DD-PBE0 on HSE06 geometries run on Hf1 O4 Zr1 (space group No. 7), substitutional Y on the Zr site neighboring substitutional W on the Hf site, polar orthorhombic phase, Hf and Zr in alternate (001) planes, charge -1, spin 1, about C1 symmetry, nucleus: O with 1 W at 2.08 Å, 2 Zr at 2.14 to 2.25 Å and 1 Hf at 2.26 Å, 2.08 Å from the atom with the most spin finished: isotropic ¹⁷O hyperfine coupling a = 0.63 MHz, axial ¹⁷O hyperfine coupling b (A∥ = a + 2b) = 2.62 MHz, quadrupole coupling eQVzz/h of ¹⁷O = -2.59 MHz, net spin on the atom (in its Voronoi cell) = 0.063 electrons
r2SCAN on HSE06 geometries run on baddeleyite (ZrO2), vacant O site neighboring substitutional Ti on the Zr site, charge +1, spin 1/2, on the O site with 3 Zr at a mean 2.09 Å, about C1 symmetry, nucleus: O with 1 Ti at 1.95 Å and 2 Zr at 2.11 to 2.17 Å, 1.95 Å from the atom with the most spin (remark: in a test radical the isotropic part was over 25% off the all-electron value) finished: isotropic ¹⁷O hyperfine coupling a = 4.97 MHz, axial ¹⁷O hyperfine coupling b (A∥ = a + 2b) = -1.78 MHz
HSE06 run on monoclinic HfO2 (space group No. 14), substitutional Zr on the Hf site neighboring substitutional Sc on the Hf site, charge 0, spin 1/2, about C1 symmetry, nucleus: O with 3 Hf at 2.04 to 2.18 Å, 2.71 Å from the atom with the most spin finished: isotropic ¹⁷O hyperfine coupling a = -10.3 MHz, axial ¹⁷O hyperfine coupling b (A∥ = a + 2b) = -9.25 MHz, net spin on the atom (in its Voronoi cell) = 0.052 electrons, net s spin on the atom (in its PAW sphere) = 0.002 electrons, net p spin on the atom (in its PAW sphere) = 0.048 electrons
PBEsol on HSE06 geometries run on alpha-quartz SiO2 (space group No. 154), substitutional S on the O site neighboring substitutional F on the O site, charge 0, spin 1/2, about C1 symmetry, nucleus: O with 2 Si at 1.62 Å, 3.3 Å from the atom with the most spin (remark: this charge is never the stable one) finished: isotropic ¹⁷O hyperfine coupling a = -8.12 MHz, axial ¹⁷O hyperfine coupling b (A∥ = a + 2b) = -1.12 MHz, quadrupole coupling eQVzz/h of ¹⁷O = -5.10 MHz, net spin on the atom (in its Voronoi cell) = 0.016 electrons
DD-PBE0 on HSE06 geometries run on alpha-Al2O3 (space group No. 167), substitutional Hf on the Al site neighboring substitutional Ca on the Al site, charge +2, spin 1, about C1 symmetry, nucleus: O with 4 Al at 1.87 to 2.20 Å and 1 O at 2.14 Å, with the most spin finished: isotropic ¹⁷O hyperfine coupling a = -31.3 MHz, axial ¹⁷O hyperfine coupling b (A∥ = a + 2b) = -44.8 MHz, quadrupole coupling eQVzz/h of ¹⁷O = -9.49 MHz, net spin on the atom (in its Voronoi cell) = 0.545 electrons
HSE06 run on rutile GeO2 (space group P42/mnm), As on Ge's site next to interstitial H, charge +1, spin 1/2, about C1 symmetry, nucleus: O with 1 H at 0.99 Å, 2 Ge at 1.95 to 1.98 Å and 1 As at 2.21 Å, 2.21 Å from the atom with the most spin (remark: this charge is never the stable one) finished: isotropic ¹⁷O hyperfine coupling a = -80.7 MHz, axial ¹⁷O hyperfine coupling b (A∥ = a + 2b) = -15.3 MHz, quadrupole coupling eQVzz/h of ¹⁷O = 4.39 MHz, field-gradient asymmetry η = 0.82, net spin on the atom (in its Voronoi cell) = 0.089 electrons, net s spin on the atom (in its PAW sphere) = 0.009 electrons
DD-PBE0 on HSE06 geometries run on monoclinic Ga2O3, substitutional Ti on the Ga site neighboring substitutional Li on the Ga site, charge +1, spin 1, on the Ga site with 4 O at a mean 1.84 Å and the Ga site with 6 O at a mean 2.00 Å, about C1 symmetry, nucleus: O with 3 Ga at 1.85 to 2.01 Å, 2.48 Å from the atom with the most spin finished: isotropic ¹⁷O hyperfine coupling a = -18.1 MHz, axial ¹⁷O hyperfine coupling b (A∥ = a + 2b) = -11.8 MHz, quadrupole coupling eQVzz/h of ¹⁷O = 3.37 MHz, net spin on the atom (in its Voronoi cell) = 0.132 electrons
DD-PBE0 on HSE06 geometries run on bixbyite In2O3 (space group Ia-3), Tc on In's site, charge +1, spin 3/2, on the In site with 6 O at a mean 2.18 Å, about S6 symmetry, nucleus: O with 4 In at 2.12 to 2.23 Å, 4.08 Å from the atom with the most spin, mean of 6 alike finished: isotropic ¹⁷O hyperfine coupling a = -1.88 MHz, axial ¹⁷O hyperfine coupling b (A∥ = a + 2b) = -0.32 MHz, quadrupole coupling eQVzz/h of ¹⁷O = -1.26 MHz, net spin on the atom (in its Voronoi cell) = 0.009 electrons
r2SCAN on HSE06 geometries run on bixbyite Y2O3, substitutional N on the O site neighboring substitutional Al on the Y site, charge 0, spin 1/2, on the Y site with 6 O at a mean 2.28 Å, about C1 symmetry, nucleus: O with 1 Al at 1.85 Å and 3 Y at 2.33 to 2.41 Å, 2.9 Å from the atom with the most spin (remark: in a test radical the isotropic part was over 25% off the all-electron value) finished: isotropic ¹⁷O hyperfine coupling a = -6.61 MHz, axial ¹⁷O hyperfine coupling b (A∥ = a + 2b) = -3.89 MHz
HSE06 run on MgO (space group Fm-3m), Na on Mg's site next to Ti on Mg's site, charge -1, spin 1, about C2v symmetry, nucleus: O with 6 Mg at 2.08 to 2.13 Å, 4.72 Å from the atom with the most spin, mean of 4 alike finished: isotropic ¹⁷O hyperfine coupling a = -0.28 MHz, axial ¹⁷O hyperfine coupling b (A∥ = a + 2b) = -0.12 MHz, quadrupole coupling eQVzz/h of ¹⁷O = 0.23 MHz, field-gradient asymmetry η = 0.67, net spin on the atom (in its Voronoi cell) = 0.001 electrons
PBEsol on HSE06 geometries run on 4H-SiC, interstitial O atom neighboring substitutional S on the C site, 4H polytype, charge +1, spin 1/2, on the quasi-cubic site of C, about C1 symmetry, nucleus: O with 3 Si at 1.67 to 1.78 Å, part of the defect, 2.1 Å from the atom with the most spin (remark: this charge is never the stable one) finished: isotropic ¹⁷O hyperfine coupling a = -73.5 MHz, axial ¹⁷O hyperfine coupling b (A∥ = a + 2b) = -19.6 MHz, quadrupole coupling eQVzz/h of ¹⁷O = 4.41 MHz, net spin on the atom (in its Voronoi cell) = 0.118 electrons
r2SCAN on HSE06 geometries run on hexagonal La2O3, vacant O site neighboring substitutional Ge on the La site, charge 0, spin 1/2, on the O site with 4 La at a mean 2.39 Å, about Cs symmetry, nucleus: O with 1 Ge at 1.91 Å and 3 La at 2.49 to 2.64 Å, 1.91 Å from the atom with the most spin, mean of 2 alike (remark: this charge is never the stable one; in a test radical the isotropic part was over 25% off the all-electron value) finished: isotropic ¹⁷O hyperfine coupling a = -9.87 MHz, axial ¹⁷O hyperfine coupling b (A∥ = a + 2b) = -8.01 MHz
HSE06 run on O1 Zn1, substitutional Rh on the Zn site, charge +2, spin 1/2, about Cs symmetry, nucleus: O with 3 Zn at 2.02 to 2.03 Å and 1 Rh at 2.05 Å, 2.05 Å from the atom with the most spin finished: isotropic ¹⁷O hyperfine coupling a = -1.10 MHz, axial ¹⁷O hyperfine coupling b (A∥ = a + 2b) = -1.95 MHz, quadrupole coupling eQVzz/h of ¹⁷O = -4.37 MHz, field-gradient asymmetry η = 0.01, net spin on the atom (in its Voronoi cell) = 0.002 electrons
r2SCAN on HSE06 geometries run on anatase TiO2 (space group No. 141), substitutional Co on the Ti site, charge +1, spin 1, about Cs symmetry, nucleus: O with 1 Co at 1.80 Å and 2 Ti at 2.20 to 2.40 Å, 1.8 Å from the atom with the most spin (remark: a lower, rearranged state exists; in a test radical the isotropic part was over 25% off the all-electron value) finished: isotropic ¹⁷O hyperfine coupling a = -46.4 MHz, axial ¹⁷O hyperfine coupling b (A∥ = a + 2b) = -47.7 MHz
HSE06 run on tetragonal SrTiO3 (space group I4/mcm), Al on Ti's site next to interstitial H, charge +1, spin 1/2, about C1 symmetry, nucleus: O with 1 Al at 1.89 Å, 1 Ti at 2.17 Å and 2 Sr at 2.67 to 2.81 Å, with the most spin (remark: some of the distortion may be the host's own) finished: isotropic ¹⁷O hyperfine coupling a = -47.1 MHz, axial ¹⁷O hyperfine coupling b (A∥ = a + 2b) = -81.4 MHz, quadrupole coupling eQVzz/h of ¹⁷O = -9.09 MHz, field-gradient asymmetry η = 0.39, net spin on the atom (in its Voronoi cell) = 0.520 electrons, net s spin on the atom (in its PAW sphere) = 0.010 electrons